| compound | system | theory | remark | result |
|---|---|---|---|---|
| CHOH adsorbed on the (100) facet of RuAl with Al as the terminating layer | - | rev-vdW-DF2 | this method missed its lab check | formation energy E_f with respect to gaseous CH4, H2O and H2 1.83 eV |
| interstitial F in non-crystalline Ga2O3 | site occupied as fluoride at defect charge -1, F shared by two Ga cations 1.92 and 1.92 Å away, electron chemical potential at the CBM, ½F2 reference state | hybrid DFT (HSE06) | a learned potential made the glass; not checked against measurements; one site in one model | formation energy of the defect in the -1 charge state -3.62 eV |
| SiCl2N(CH3)2 adsorbed on the (111) facet of CoSi2 with Si as the terminating layer | - | rev-vdW-DF2 | this method missed its lab check | formation energy w.r.t. CH4(g), NH3(g), SiH4(g), HCl(g) and H2(g) -1.89 eV |
| O-site F dopant in amorphous InGaZnO (In/Ga/Zn = 2/2/1) | O site originally coordinated by two Ga (1.83, 1.87 Å) and one In (2.19 Å), Fermi level at the CBM, referenced to ½F2 and ½O2 | HSE06 (relaxed in HSE06) | a learned potential made the glass; not checked against measurements; one site in one model | formation energy of the defect in the +1 charge state -0.57 eV; formation energy of the defect in the -1 charge state 0.51 eV |
| cyclo[C(CHCH2)CCHCHCH](ads) on Ru(10-15) | - | RPBE//rev-vdW-DF2 | the same calculation in rev-vdW-DF2 missed its lab check | energy of formation from CH4(g) and H2(g) 7.94 eV |
| O interstitial in an amorphous In-Ga mixed oxide (In:Ga = 1:5 by moles of metal) | at a site where it rests at charge 0 as a peroxide ion, with O bonded to Ga at 1.85 Å, Ga at 2.34 Å, and O bonded to Ga at 1.96 Å, In at 2.18 Å, Fermi level at the conduction band minimum, against ½O2 | hybrid DFT (HSE06) | a learned potential made the glass; not checked against measurements, and a related check on crystals missed; a single hole may be bound too weakly; one site in one model; includes a lasting rearrangement of the glass | formation energy of the defect in the -1 charge state -0.08 eV |
| SiH3 on Ni/Si-terminated NiSi(111) with 2.6 preadsorbed Si atoms per nm² | 1.16 nm² of surface per periodic cell | RPBE//rev-vdW-DF2 | the same calculation in rev-vdW-DF2 missed its lab check on clean surfaces | energy of formation from SiH4(g) and H2(g) -0.32 eV; weakening of adsorption relative to the clean surface (positive if weaker) 0.21 eV |
| substitutional N at the O site in amorphous In2O3 | replacing O that was bonded to In at 2.12, 2.12, 2.18 and 2.25 Å, Fermi energy at the conduction band edge, with respect to ½N2 and ½O2 | HISS | a learned potential made the glass; not checked against measurements, and a related check on crystals missed; a single hole may be bound too weakly; one site in one model | formation energy of the defect in the 0 charge state 5.24 eV |